DD-PBE0 on HSE06 geometries predicts that the Lu-Ti pair (Lu_Hf–Ti_Hf) in baddeleyite-type hafnium oxide (charge +2, spin 3/2, about C1 symmetry, nucleus: O with 1 Ti at 1.83 Å, 1 Lu at 2.27 Å and 1 Hf at 2.32 Å, 2.55 Å from the atom with the most spin) (remark: the sign means little, as η is near 1) has a C_Q(¹⁷O) of 1.97 MHz.
r2SCAN on HSE06 geometries gives Ge on Y's site next to Zr on Y's site in cubic Y2O3 in Ia-3 (charge +1, spin 1/2, on the Y site with 6 O at a mean 2.28 Å and the Y site with 6 O at a mean 2.28 Å, about C1 symmetry, nucleus: O with 1 Ge at 1.90 Å and 3 Y at 2.37 to 2.52 Å, 1.9 Å from the atom with the most spin) (remark: this charge is never the stable one) a C_Q(¹⁷O) of -4.59 MHz and an atomic spin population (Voronoi partitioning) of 0.123 electrons.
DD-PBE0 on HSE06 geometries gives the Al-H pair (Al_Ti–H_i) in rutile titanium dioxide (charge +1, spin 1/2, about C1 symmetry, nucleus: O with 3 Ti at 1.90 to 2.12 Å, 2.73 Å from the atom with the most spin) (remark: the sign means little, as η is near 1) a C_Q(¹⁷O) of -1.47 MHz.
r2SCAN on HSE06 geometries predicts that the C-Nb pair (C_O–Nb_Zr) in baddeleyite (zirconia) (charge -2, spin 1/2, on the O site with 4 Zr at a mean 2.21 Å, about C1 symmetry, nucleus: O with 2 Zr at 2.03 to 2.12 Å and 1 Nb at 2.11 Å, 2.11 Å from the atom with the most spin) has a C_Q(¹⁷O) of -1.04 MHz and an atomic spin population (Voronoi partitioning) of 0.026 electrons.
r2SCAN on HSE06 geometries predicts that the La-Sc pair (La_Zr–Sc_Hf) in HfZrO4 (HZO) in Pc, monoclinic (polar orthorhombic phase, Hf and Zr in alternate (001) planes, charge -1, spin 1/2, about C1 symmetry, nucleus: O with 1 O at 2.09 Å, 1 Sc at 2.09 Å, 1 Zr at 2.09 Å and 1 La at 2.31 Å, with the most spin) (remark: this charge is never the stable one) has a C_Q(¹⁷O) of -8.45 MHz and an atomic spin population (Voronoi partitioning) of 0.510 electrons.
HSE06 predicts that P on Si's site next to a vacancy of Zr in ZrSiO4 in I41/amd (charge 0, spin 1/2, about C1 symmetry, nucleus: O with 1 Si at 1.63 Å and 2 Zr at 2.13 to 2.33 Å, 2.76 Å from the atom with the most spin) (remark: this charge is never the stable one; the sign means little, as η is near 1) has a C_Q(¹⁷O) of 2.81 MHz and a nuclear quadrupole coupling asymmetry η of 0.92.
r2SCAN on HSE06 geometries predicts that the Mg-Cu pair (Mg_Al–Cu_i) in alpha-alumina in R-3c, rhombohedral (charge -1, spin 1/2, about C3 symmetry, nucleus: O with 4 Al at 1.81 to 2.00 Å, 4.38 Å from the atom with the most spin, mean of 3 alike) (remark: this charge is never the stable one; the sign means little, as η is near 1) has a C_Q(¹⁷O) of -2.14 MHz.
HSE06 predicts that the Ti-O pair (Ti_In–O_i) in bixbyite indium oxide (charge +2, spin 1/2, on the In site with 6 O at a mean 2.19 Å, about C1 symmetry, nucleus: O with 1 O at 1.31 Å, 1 Ti at 2.13 Å and 1 In at 2.27 Å, part of the defect and with the most spin) (remark: the sign means little, as η is near 1) has a C_Q(¹⁷O) of -13.0 MHz and a nuclear quadrupole coupling asymmetry η of 0.94.
r2SCAN on HSE06 geometries gives the B-F pair (B_Si–F_O) in zircon-type hafnium silicate (charge +1, spin 1/2, about Cs symmetry, nucleus: O with 1 B at 1.43 Å and 2 Hf at 2.38 to 2.50 Å, with the most spin) a C_Q(¹⁷O) of -8.24 MHz and an atomic spin population (Voronoi partitioning) of 0.635 electrons.
PBEsol on HSE06 geometries gives Ni on Zn's site in wurtzite ZnO in P63mc (charge 0, spin 1, about Cs symmetry, nucleus: O with 3 Zn at 1.96 to 1.97 Å and 1 Ni at 1.99 Å, 1.99 Å from the atom with the most spin) a C_Q(¹⁷O) of 0.44 MHz and an atomic spin population (Voronoi partitioning) of 0.102 electrons.
r2SCAN on HSE06 geometries gives S on O's site next to a vacancy of Si in alpha-quartz SiO2 in P3221 (charge -1, spin 1/2, about C1 symmetry, nucleus: O with 2 Si at 1.60 to 1.83 Å, 2.77 Å from the atom with the most spin) (remark: this charge is never the stable one) a C_Q(¹⁷O) of -6.25 MHz and an atomic spin population (Voronoi partitioning) of 0.015 electrons.
r2SCAN on HSE06 geometries gives Be on Ga's site next to a vacancy of O in beta-Ga2O3 in C2/m (charge 0, spin 1/2, on the Ga site with 4 O at a mean 1.84 Å and the O site with 3 Ga at a mean 1.91 Å, about Cs symmetry, nucleus: O with 4 Ga at 1.88 to 2.07 Å, 2.06 Å from the atom with the most spin) (remark: this charge is never the stable one) a C_Q(¹⁷O) of -2.52 MHz and an atomic spin population (Voronoi partitioning) of 0.075 electrons.
r2SCAN on HSE06 geometries predicts that the Ge-Ge pair (Ge_La–Ge_La) in A-lanthanum oxide (charge +1, spin 1/2, about C1 symmetry, nucleus: O with 1 Ge at 1.87 Å and 5 La at 2.76 to 3.03 Å, 1.87 Å from the atom with the most spin) (remark: this charge is never the stable one) has a C_Q(¹⁷O) of -4.54 MHz and an atomic spin population (Voronoi partitioning) of 0.136 electrons.
r2SCAN on HSE06 geometries predicts that Pt substituting for Ti (Pt_Ti) in antiferrodistortive strontium titanate (charge +1, spin 1/2, about C1 symmetry, nucleus: O with 1 Pt at 1.93 Å, 1 Ti at 2.07 Å and 2 Sr at 2.65 to 2.68 Å, 1.93 Å from the atom with the most spin) (remark: some of the distortion may be the host's own) has a C_Q(¹⁷O) of -6.69 MHz and an atomic spin population (Voronoi partitioning) of 0.143 electrons.
r2SCAN on HSE06 geometries gives the vacancy-vacancy pair (V_Ge–V_O) in quartz-type germanium dioxide (charge +1, spin 1/2, about C1 symmetry, nucleus: O with 1 O at 1.45 Å and 1 Ge at 1.81 Å, part of the defect, 2.82 Å from the atom with the most spin) a C_Q(¹⁷O) of -17.9 MHz and an atomic spin population (Voronoi partitioning) of 0.027 electrons.